First-principles data

At the r2SCAN meta-GGA level, Al3CuTi4 in #160 shows a DOS within ~0.2 eV of E_F of 0.734 states/eV per atom.
At the DFT-LDA level, Al4Rh5Zr in #123 shows a DOS within ~0.2 eV of E_F of 0.350 states/eV per atom.